Simulation summary

Formula & Space group & System & Theory & Result \\
\hline
magnesium selenide & P4$_{2}$/mnm, No. 136 & Bi-for-Se substitution, 1 out of 16 & HSE06 & unit-cell edge length a 7.217 Å; lattice constant c 4.318 Å; average distance from the impurity site to the 4 nearest atoms 2.848 Å; volume change per atom 2.057 % \\
Cu2HgSnSe2Te2 & C2 & Br substituting for Se, 1 in 8 & HISS & density of states within about 0.4 eV of the Fermi energy 0.089 states/eV per atom \\